Formula & Space group & System & Functional & Remark & Formation energy E$_f$ [eV] \\
\hline
TiCoNiZn & F$\bar{4}$3m & neutral Zn vacancy defect, 32-atom supercell, referenced to the pure elements & HSE06 & doubtful: it includes the strain energy of another functional's geometry & 2.19 \\
Rb2P3 & Fmmm & neutral P vacancy (site 2 of 2), 30-atom cell, P-rich & r²SCAN & - & 1.81 \\
Pd$_2$AuAgSn$_4$ & P2/m & neutral Au-on-Ag antisite defect, 32-atom supercell, referenced to the pure elements & PET-MAD-S 1.6 (machine-learned potential) & - & -0.42 \\
In$_2$PbMnCl$_6$ & R$\bar{3}$ & neutral In vacancy defect, 30-atom supercell, referenced to the pure elements & MS0 & doubtful: it includes the strain energy of another functional's geometry & 1.37 \\